Calculated properties

[HISS] oxygen-vacancy–nitrogen complex near the amorphous SiO2/amorphous InGaZnO4 interface (model no. 2), z = 6.6 Å into amorphous InGaZnO4, with z = 0 at interface 1 (remark: one site in one model; shallow levels aren't counted; includes a wider rearrangement of the stack): stable charge with the Fermi level at the VBM of amorphous InGaZnO4 = 4 e, stable charge with the Fermi level at the CBM of amorphous InGaZnO4 = -1 e
[TASK] complex of one oxygen vacancy and 2 chlorine atoms near the a-Al2O3/a-InGaZnO4 interface, z = 0.2 Å into amorphous InGaZnO4, with z = 0 at interface 1 (remark: one site in one model; shallow levels aren't counted): stable charge with the Fermi level at the VBM of amorphous InGaZnO4 = 2 e, stable charge with the Fermi level at the CBM of amorphous InGaZnO4 = 0.00 e